Simulation summary

(2×1) Si(100) with Cl on every dimer atom, one each, etch step Cl2(g) → Cl (held as an anion, near the surface but with no covalent bond to it) + Cl (on the site's own Si and its neighbour Ge), with the surface's Si-Ge (the named bond) parted (the first reaction of Cl2 near the Si-Ge dimer bond of (*Ge)2(*GeCl)SiCl; Ge in place of three of the site's Si neighbours), 1.18 nm² cell by rev-vdW-DF2//r2SCAN+rVV10 (remark: not checked against measurements) → adsorption energy before reaction (negative if bound) -0.19 eV, reaction energy with the separated reactants as the zero of energy -0.14 eV
α-cristobalite SiO2(101) with 4.9 single Si-OH groups per nm², etch step (*NH)2(*O)SiF + H(g) → (*NH)(*O)SiHF + *NH• (H• breaking the Si-N back bond, from the Si side; NH in place of two of the site's O neighbours), 1.63 nm² cell by rev-vdW-DF2//r2SCAN+rVV10 (remark: not checked against measurements) → adsorption energy before reaction (negative if bound) -0.08 eV